rev-vdW-DF2 gives the (010) TiGeSi surface (Fdd2) (4.3 Å film) a density of states within about 0.2 eV of the Fermi level of 0.755 states/eV per atom.
revPBE gives the neutral lead vacancy (VPb) (next to 3 Ge and 1 Si) in PbSiGe2 (P3m1) (32-atom cell) (remark: doubtful) a density of states within about 0.4 eV of the Fermi level of 0.266 states/eV per atom.
GGA-PBE gives the (110) zinc-blende indium arsenide surface (8.8 Å film) an electron affinity of 4.1 eV. Measurements on it find an electron affinity of 4.9 eV (single crystal, (110) face, photoelectric threshold minus gap).
HSE predicts that the (001) surface of InI (Cmcm) (14.1 Å film) has an ionization energy of 5.4 eV.
PBE+D3(BJ) predicts that a sheet of rhombohedral ZnIn2S4 (R3m) (1 layer) has a mean distance to the nearest neighbour of 2.425 Å, a height between the outermost atoms of 9.463 Å and a lattice constant a of 3.883 Å.
r²SCAN predicts that a nitrogen substitutional on boron (NB) (site 1 of 2) in Sc3YB8 (P6/mmm) (1 in 16) has a substitution energy of 0.7 eV.
GGA-PBEsol predicts that a (001)-oriented slab of GeO2 (germania) (about 7 Å thick) has an ionization energy of 7.1 eV.
MACE-MPA-0 (machine-learned potential) predicts that a phosphorus substitutional on carbon (PC) (next to 4 Hf and 2 Ta) in Ta2HfC3 (I4/mmm) (1 in 15) has a substitution energy of 1.3 eV.
GGA-PBE predicts that Pb substituting for Ge (site 1 of 3) in SnGe (P3m1) (1 in 12) (remark: doubtful: it includes the strain energy of another functional's geometry) has a substitution energy of 0.4 eV.
DFT-LDA gives Ta substituting for Sn in SnPtTe4 (P2/m) (1 in 4) a density of states within about 0.4 eV of the Fermi level of 0.488 states/eV per atom.
SevenNet-l3i5+D3(BJ) (machine-learned potential) gives NaKSe (F-43m) a shear modulus (Hill average) of 5.77 GPa, a Young's modulus (Hill average) of 15.90 GPa and an energy of mixing from K2Se and Na2Se in the Fm-3m structure of 58.76 meV/atom.
GGA-PBEsol predicts that Ca4Bi2O (I4/mmm) has a calculated band gap of 0.7 eV.
r²SCAN predicts that the (001) FeSi-type osmium monosilicide surface (7.1 Å film) (remark: doubtful: it includes the strain energy of another functional's geometry) has a surface energy of 2.8 J/m2.
WC predicts that HfZn2GeO6 (R3) has a hole mass (harmonic mean over directions) of 3.523 m_e and an energy of mixing from ZnHfO3 and ZnGeO3 in the R3c structure of -6.217 meV/atom.
GGA-PBE gives a boron substitutional on silicon (BSi) (next to 3 Si and 1 Sn) in Si3Ge2Sn (P3m1) (1 in 12) (remark: doubtful) a substitution energy of 0.8 eV.
GGA-PBEsol gives a (001)-oriented slab of Co (cobalt) (about 14 Å thick, with Fe for the outermost Co) a work function of 4.8 eV.
GGA-PBEsol predicts that the (0001) C40 chromium disilicide surface (12.6 Å film) (remark: doubtful) has a surface energy of 2.2 J/m2.
HSEsol gives Bi substituting for Hf in a sheet of HfSSe (14.3% Bi) (remark: doubtful: the k-mesh, or the interpolation on it, may be too coarse) a work function of 6.6 eV.
GGA-PBEsol gives the (110) B1 tantalum carbide surface (7.9 Å film) a mean distance to the nearest neighbour of 2.145 Å, a distance between the film's outermost nuclei of 6.310 Å and a shortest distance between two atoms of 2.085 Å.
GGA-PBE gives Sn3Si2C4Ge (P1) a mean distance from Sn to its 3 nearest neighbours of 2.247 Å.
GGA-PBE gives the (100) orthorhombic palladium diselenide surface (Pbca) (12.6 Å film) a mean distance to the nearest neighbour of 2.481 Å, a distance between the film's outermost nuclei of 11.02 Å and a shortest distance between two atoms of 2.407 Å.
GGA-PBEsol predicts that ordered Zr0.25Hf0.25Ti0.5O2 (P2) (remark: doubtful: it includes the strain energy of another functional's geometry) has a formation energy of -3.3 eV/atom.
HSE06@PBE predicts that the (11-20) lonsdaleite silicon surface (5.7 Å film, hydrogen-capped) has an electron affinity of 2.7 eV.
GGA-PBEsol gives a cadmium substitutional on gallium (CdGa) in luzonite Al0.25Ga0.75As (P-43m) (1 in 12) a lattice constant a of 5.707 Å, a mean distance from the doped site to its 4 nearest neighbours of 2.574 Å and a change in volume per atom of 0.986 %.
GGA-PBEsol predicts that ordered Ba0.5Sr0.5Hf0.5Zr0.5O3 (Cm) has a highest zone-centre vibration of the computed cell of 800.5 cm⁻¹ and an energy of mixing from BaSrHf2O6 and BaSrZr2O6 in the Imm2 structure of 0.139 meV/atom.
GGA-PBEsol predicts that TaAlCSi (R3m) has a volume of 13 Å³/atom.
GGA-PBEsol predicts that Ta3Ge5Si (C2) has a lattice constant a of 4.917 Å, a lattice constant b of 8.510 Å, a lattice constant c of 6.710 Å, a density of 11.05 g/cm³, a mean distance to the nearest neighbour of 2.627 Å and a β of the conventional cell of 90.08 °.
PBE+D3(BJ) gives the (010) surface of In2AlPAs2 (Cm) (4.1 Å film) (remark: doubtful: it includes the strain energy of another functional's geometry) a surface energy of 0.7 J/m2.
rev-vdW-DF2 predicts that a neutral tantalum self-interstitial (Ta_i) in WTaSe2Te2 (P3m1) (24-atom cell) (remark: doubtful: the cells may differ in a second way, such as a distortion that only some of them made, so their differences needn't come from the stated change) has a density of states within about 0.4 eV of the Fermi level of 0.467 states/eV per atom.
PBE+D3(BJ) gives Sb4S3Te3 (Cm) a formation energy of -0.2 eV/atom.
vdW-DF2 predicts that a 2D sheet of 2H-tungsten ditelluride (P6_3/mmc) (1 layer) has an ionization energy of 5.0 eV.
GGA-PBEsol gives the (100) orthorhombic platinum silicide surface (Pnma) (11.2 Å film) a mean distance to the nearest neighbour of 2.391 Å, a distance between the film's outermost nuclei of 10.13 Å and a shortest distance between two atoms of 2.348 Å.